Computed values

With r²SCAN, we obtain for the potassium gallium hydride KGaH4 (Pnma) a mean ΔE for complete H2 loss of 0.57 eV per molecule and a total releasable H2 content by weight of 3.57 %.
Calculations on rock salt LiH with r²SCAN yield a mean ΔE for complete H2 loss of 1.87 eV per molecule and a total releasable H2 content by weight of 12.68 %.
With r²SCAN, we obtain for Mg2FeH6 (Fm-3m) a mean ΔE for complete H2 loss of 0.96 eV per molecule and a total releasable H2 content by weight of 5.47 %.